First-principles data

## W2S3 (space group P21/m), -0.5% biaxial strain in the (001) plane
MVS results
density of states within about 0.2 eV of the Fermi level: 0.294 states/eV per atom

## Co1 In5 La1 (space group P4/mmm), under +2.25% shear between [100] and [001]
PBEsol results
density of states within about 0.2 eV of the Fermi level: 0.384 states/eV per atom
energy relative to the unstrained cell: 1.282 meV/atom
shear stress: 0.812 GPa